PET-OMAD-S (machine-learned potential) gives rhombohedral GaBiO3 (R3c) an isotropic shear modulus μ (Hill approximation) of 45.02 GPa, a polycrystalline Young's modulus (Hill) of 120.0 GPa, a c11 of 240.1 GPa, a c12 of 128.7 GPa, a c13 of 54.00 GPa and a c33 of 165.9 GPa. r2SCAN predicts that Pb3Ge2Se2Te3 (R3m) has a m_e* of 0.21 m_0. r2SCAN gives tetragonal FeTi5 (P4/mmm) a density of electronic states g(E) within roughly 0.2 eV on either side of the Fermi level of 1.123 states/eV per atom. r2SCAN predicts that CoNi (R-3m) has a cell volume per atom of 11 Å³ per atom. PBEsol+U gives orthorhombic TiAg3LiSe2S2 (Cmm2) a m_e* of 0.91 m_0. AM05 predicts that cubic ZnCd3O4 (P-43m) has a formation energy of -1.1 eV per atom. PBEsol gives cubic AuYSr2O6 (Fm-3m) a lowest ω_opt(Γ) (< 0 if imaginary) of -162.9 cm⁻¹, a ⟨ε_∞⟩ of 5.310, a directionally averaged long-wavelength refractive index of 2.304 and an optical birefringence (extraordinary minus ordinary) of 0.000. PET-OMat-S (machine-learned potential) gives tetragonal Al2Mn (P4/mmm) a cell volume per atom of 16 Å³ per atom. HSE06 predicts that cubic HgRbCsTe (F-43m) has a cell volume per atom of 44 Å³ per atom. optB88-vdW predicts that monoclinic BiSbTe3 (P2/m) (at 1.5 GPa) has a lowest ω_opt(Γ) (< 0 if imaginary) of 34.64 cm⁻¹. PBEsol predicts that tetragonal RhB (I4_1md) has a cell volume per atom of 10 Å³ per atom. WC predicts that orthorhombic CuPtPSe2 (Cmc2_1) (lattice fixed to that of PtCuPS2) has a density of electronic states g(E) within roughly 0.2 eV on either side of the Fermi level of 0.093 states/eV per atom. HSE06 gives Mo3AlNi2 (P3m1) a computed energy gap of 0.0 eV. r2SCAN gives trigonal VWTiC3 (P3m1) ((10-10)-plane biaxial strain: +1%, cell clamped out of plane) a mean NN distance of 2.137 Å, a shortest center-to-vertex distance in the W coordination polyhedron of 2.165 Å and a distance from W to its farthest first-shell neighbor of 2.177 Å. revTPSS gives cubic InSr3O (Pm-3m) (biaxially strained by +2% in the (001) plane) a cell volume per atom of 28 Å³ per atom. HSE06 gives LuNi4Au (F-43m) a cell volume per atom of 14 Å³ per atom. vdW-DF3-opt2 gives tetragonal Al8PdTi2 (P4/mmm) a computed energy gap of 0.0 eV. CAM-B3LYP gives hexagonal AlNaAsH (P6_3mc) a B_0 of 39 GPa. r2SCAN predicts that triclinic Ga3AlZn4P4O4 (P1) has a ⟨ε_∞⟩ of 7.006 and a directionally averaged long-wavelength refractive index of 2.647. r2SCAN+D3(BJ) predicts that monoclinic Pt2Sn2S6TeSe (Cm) has a cell volume per atom of 22 Å³ per atom. r2SCAN+rVV10 gives Ti3PtSe8 (P-3m1) a density of electronic states g(E) within roughly 0.4 eV on either side of the Fermi level of 0.293 states/eV per atom. PBEsol predicts that monoclinic FeBiO3 (Pm) (remark: not the ground state) has a net magnetic moment μ of 0.9 μ_B/atom. In experiments on FeBiO3 (perovskite), the saturation moment per atom is 0.01 μB (in a saturating field, 5 K, weak ferromagnetism of canted antiferromagnet, epitaxial film, SQUID magnetometry). GAM gives tetragonal RuO2 (P4_2/mnm) (remark: without LO-TO splitting) an ω_max(Γ) of 640 cm⁻¹. In the lab, RuO2 (P42/mnm) shows a highest zone-centre phonon of 716 cm⁻¹ (rutile, single crystal, B2g, highest of Raman-active modes only, Raman scattering). PET-OMAD-S (machine-learned potential) gives monoclinic Si2Se3S (C2) a B_0 of 22 GPa.